Computed values

When alpha-mercury sulfide is calculated with r2SCAN+rVV10, the magnetic moment is 0.00 μB/atom. We ran DFT-r2SCAN on Hf₅Sn₄ (#193) and found that its magnetic moment is 0.00 μB/atom. We ran r2SCAN+rVV10 on barium zinc oxysulfide (BaZnOS) (#63) and found that its magnetic moment is 0.00 μB/atom. We ran DFT-r2SCAN on Lu₁₁Y₁₂HfO₂₆(O₂)₁₁ (#1) (remark: the magnetic order is undecided) and found that its magnetic moment is 0.01 μB/atom. We ran DFT-r2SCAN on Ti₃CO₃ (#11) and found that its magnetic moment is 0.00 μB/atom. We ran DFT-r2SCAN on Pr₂NiZn (#11) (remark: 4f moments left out) and found that its magnetic moment is 0.00 μB/atom. We ran DFT-r2SCAN on Pt5ZnSi (P4/mmm) and found that its magnetic moment is 0.00 μB/atom. We ran r2SCAN+rVV10 on Rb₂Te₃ (#62) and found that its magnetic moment is 0.00 μB/atom. When Sr₂CuFeO₃S (#129) is calculated with DFT-r2SCAN, the magnetic moment is 0.00 μB/atom. When BaCaZnP₂ (#36) is calculated with r2SCAN+rVV10, the magnetic moment is 0.00 μB/atom. When Zr₄CN (#12) is calculated with DFT-r2SCAN (remark: the magnetic order is undecided), the magnetic moment is 0.21 μB/atom. When ordered Zn₂Sn₀.₁₂₅Si₀.₈₇₅O₄ (#82) is calculated with r2SCANh, the magnetic moment is 0.00 μB/atom. We ran DFT-r2SCAN on Ba₃Pt₄As₄ (#71) and found that its magnetic moment is 0.00 μB/atom. When Zr3Ga3Al (C2/m) is calculated with DFT-r2SCAN, the magnetic moment is 0.00 μB/atom. We ran DFT-r2SCAN on Cd₂ZnSe₃ (#9) and found that its magnetic moment is 0.00 μB/atom. When A15 Mo3Os (Pm-3n) is calculated with DFT-PBEsol, the magnetic moment is 0.00 μB/atom. When VFe2Be (Fm-3m) is calculated with DFT-r2SCAN, the magnetic moment is 0.24 μB/atom. We ran r2SCANh on barium metaniobate (BaNb₂O₆) (#26) and found that its magnetic moment is 0.00 μB/atom. We ran DFT-HSE06 on Co₂P₅O₁₆ (#13) and found that its magnetic moment is 0.39 μB/atom. We ran DFT-r2SCAN on Zn₃Ti₂O₇ (#36) and found that its magnetic moment is 0.00 μB/atom. When ordered Hg₀.₅Cd₀.₅Te (#12) is calculated with DFT-r2SCAN, the magnetic moment is 0.00 μB/atom. We ran DFT-r2SCAN on CaSc₅Pd₆ (#123) and found that its magnetic moment is 0.00 μB/atom. We ran DFT-r2SCAN on Ti₄Cd₂N (#227) and found that its magnetic moment is 0.00 μB/atom. We ran DFT-r2SCAN on ZrCu₂Cd (#225) and found that its magnetic moment is 0.00 μB/atom. When Ca₂Cl₃F (#12) is calculated with r2SCAN+rVV10, the magnetic moment is 0.00 μB/atom. When BaMg₂Sb₂ (#164) is calculated with r2SCAN+rVV10, the magnetic moment is 0.00 μB/atom. We ran r2SCAN+U on Ni₄Ta₂O₉ (#165) and found that its magnetic moment is 0.00 μB/atom. We ran r2SCAN+rVV10 on SrNi₂As₂ (#139) and found that its magnetic moment is 0.00 μB/atom. When NaRh₆B₄ (#191) is calculated with DFT-r2SCAN, the magnetic moment is 0.00 μB/atom. We ran r2SCANh on Sr₇Mg₁₆CdP₁₆ (#8) and found that its magnetic moment is 0.00 μB/atom. When β-magnesium arsenide (#164) is calculated with r2SCAN+rVV10, the magnetic moment is 0.00 μB/atom. We ran r2SCAN+rVV10 on Ca₂In (#62) and found that its magnetic moment is 0.00 μB/atom.